Computed values

r2SCAN meta-GGA run on Al, ε_biax = -3.6% in the (110) plane (remark: doubtful: it includes the strain energy of another functional's geometry) finished: energy relative to the unstrained cell = 16.04 meV/atom
SevenNet-0 (machine-learned potential) run on half-Heusler MnPtSn (F-43m), ε_biax = +1% in the (111) plane finished: energy relative to the unstrained cell = 1.324 meV/atom, mean in-plane stress, positive in tension = 1.063 GPa
PET-OMAD-S (machine-learned potential) run on ordered Hg0.75Zn0.25Te (P-4m2), ε_biax = +1.2% in the (001) plane finished: energy relative to the unstrained cell = 1.203 meV/atom, mean in-plane stress, positive in tension = 0.474 GPa
spline MEAM (force field) run on hexagonal diamond Si, ε_biax = +0.5% in the (10-10) plane finished: energy relative to the unstrained cell = 0.674 meV/atom, mean in-plane stress, positive in tension = 1.085 GPa
DFT (PBEsol) run on O9 Pb3 Ti2 Zr1 (Pm), uniaxial strain ∥ [001]: -1.6% finished: energy relative to the unstrained cell = 2.041 meV/atom, uniaxial stress, positive in tension = -3.002 GPa
SevenNet-0 (machine-learned potential) run on TaWMoSi6 (Cm), +3% shear strain between [100] and [010] finished: energy relative to the unstrained cell = 2.136 meV/atom, shear stress = 1.667 GPa
SevenNet-0 (machine-learned potential) run on ordered In0.75Ga0.25P (P3m1), uniaxial strain ∥ [1-100]: +1% finished: energy relative to the unstrained cell = 0.592 meV/atom, uniaxial stress, positive in tension = 0.767 GPa
PET-OMat-S (machine-learned potential) run on Al2 La1 Lu1 O6 (I-42m), ε_biax = +1.2% in the (100) plane finished: energy relative to the unstrained cell = 3.755 meV/atom, mean in-plane stress, positive in tension = 4.649 GPa
EAM (force field) run on Fe2 Pd3 Pt3 (P4mm), ε_biax = -0.75% in the (001) plane finished: energy relative to the unstrained cell = 1.100 meV/atom, mean in-plane stress, positive in tension = -1.708 GPa
rigid-ion Morse (force field) run on Co1 O2 Zn1 (Cm), ε_biax = -3% in the (001) plane finished: energy relative to the unstrained cell = 11.20 meV/atom, mean in-plane stress, positive in tension = -5.198 GPa
DFT (PBEsol) run on ordered Zr0.5Ti0.5Se2 (I-4m2), uniaxial strain ∥ [100]: +3% finished: energy relative to the unstrained cell = 10.20 meV/atom, uniaxial stress, positive in tension = 4.549 GPa
PET-OMat-S (machine-learned potential) run on Ni3Fe (Pmmn), +2% biaxial strain in the (001) plane finished: energy relative to the unstrained cell = 8.844 meV/atom, mean in-plane stress, positive in tension = 6.274 GPa
PET-OMat-S (machine-learned potential) run on ordered PtGe0.5Si0.5 (Pmma), +3% (001) biaxial strain, out-of-plane dimension fixed finished: energy relative to the unstrained cell = 24.87 meV/atom, mean in-plane stress, positive in tension = 7.832 GPa
PET-OMAD-S (machine-learned potential) run on Al2 Ba3 Si2 (Immm), ε_biax = +2% in the (010) plane finished: energy relative to the unstrained cell = 5.346 meV/atom, mean in-plane stress, positive in tension = 1.379 GPa
SevenNet-0 (machine-learned potential) run on La5 O9 Y1 (R3), ε_biax = +2.4% in the (0001) plane finished: energy relative to the unstrained cell = 11.02 meV/atom, mean in-plane stress, positive in tension = 4.402 GPa
DFT (PBEsol) run on Ag2 S1 (Cmcm), ε_biax = -1.5% in the (001) plane finished: energy relative to the unstrained cell = 3.137 meV/atom, mean in-plane stress, positive in tension = -1.755 GPa